Simulation summary

Experimentally, Au (Fm-3m) has a shear modulus of 27 GPa (fcc), a Young's modulus of 80 GPa (fcc, 298 K), a C11 of 191 GPa (fcc), a C12 of 157 GPa (fcc, single crystal, 298 K) and a C44 of 43.6 GPa (single crystal, 298 K). Within MACE-MPA-0 (machine-learned potential), Au in Fm-3m is found to have a shear modulus (Hill average) of 19.48 GPa, a Young's modulus (Hill average) of 55.76 GPa, an elastic constant C11 of 151.0 GPa, an elastic constant C12 of 127.3 GPa and an elastic constant C44 of 27.17 GPa.
Within PBE, CrNiPt2Cd2 in R3m (remark: not the ground state) is found to have a formation energy of 0.20 eV per atom.
K2AuInBr6 in Fm-3m was studied in HSEsol, where its calculated band gap equals 0.00 eV.
Within LDA, WVO4 in Cmmm ((001) plane strained biaxially by +2%, remaining dimensions unchanged) is found to have a calculated band gap of 0.00 eV.